According to r2SCAN meta-GGA, the (001) surface of Ba4Sn3O10 [#139] (O termination above Ba) has a filled surface states above valence top of 0.11 eV and a tensile surface stress averaged over directions of 1.3 N/m.
According to r2SCAN meta-GGA, the (010) surface of potassium metavanadate [#57] (O termination above K) has a filled surface states above valence top of 0.31 eV and a tensile surface stress averaged over directions of 0.2 N/m.